Calculated properties

Calculations on Si: silicon with 3 H added and 1 Si removed, in charge state +1, structure 5d60f2 with PBEsol yield an energy referenced to the starting point of -0.60 eV.
Calculations on HfO2: monoclinic HfO2 with 1 Al and 1 H added, and 1 Hf and 2 O removed, structure 3c0f2b with PBEsol yield an energy referenced to the starting point of 0.05 eV.
With PBEsol, we obtain for SiC: 4H-SiC with 3 C added, in charge state +1, structure 603c70 an energy referenced to the starting point of -5.03 eV.
Calculations on TiN: the TiN(001) surface with 2 Al added and 1 N removed, structure eafd1e with PBEsol yield an energy referenced to the starting point of 0.56 eV.